Q: What does DFT (PBEsol) give for MgCdZn2O4 (Cmmm) (remark: doubtful)?
A: The hole mass (harmonic mean over directions) is 0.809 m_e.

Task: estimate the PBEsol+D3 result for Al2SnTe (No. 122).
Answer: hole mass (harmonic mean over directions) 0.189 m_e